At the r2SCAN+rVV10 level, amorphous Sn48Ga29In23 oxide (remark: a learned potential made the glass) shows a dens. of 6.228 g cm⁻³, a modulus of elasticity in tension of 117 GPa, an average cation coordination number of 5.41, a mean bond distance of 2.041 angstrom and a formation energy E_f of -1.81 eV per atom.
At the r2SCAN+rVV10 level, amorphous Si64B18Al13La5 oxide (remark: a learned potential made the glass) shows a dens. of 2.403 g cm⁻³, a modulus of elasticity in tension of 52.5 GPa, an average cation coordination number of 3.97, a mean bond distance of 1.694 angstrom and a formation energy E_f of -2.95 eV per atom.
At the r2SCAN with HSE06's shift level, amorphous Hf63Mg22Si15 oxynitride with 21% N (remark: a learned potential made the glass) shows a theoretical Tauc-plot optical bandgap of 4.22 eV and a n(633 nm) of 2.075.
According to r2SCAN+rVV10, amorphous Si–Zr–O–N (31.1 at.% Si, 5.1 at.% Zr, 46.6 at.% O and 17.2 at.% N) (remark: a learned potential made the glass) has a dens. of 2.978 g cm⁻³, a modulus of elasticity in tension of 114 GPa, an average cation coordination number of 4.21, a mean bond distance of 1.742 angstrom and a formation energy E_f of -2.44 eV per atom.